Simulation summary

[DFT-PBEsol] CsRb2Au3Br6 (space group C2/m): formation energy = -0.98 eV/atom
[AM05] Sc4Mo4Sn3Ge (space group I4mm) (remark: doubtful: it includes the strain energy of another functional's geometry): formation energy = -0.32 eV/atom
[PET-OMAD-S (machine-learned potential)] Ti3Ru2Zn (space group P4/mmm): formation energy = -0.54 eV/atom
[DFT-r2SCAN] CaMg5As4 (space group P-3m1): formation energy = -0.95 eV/atom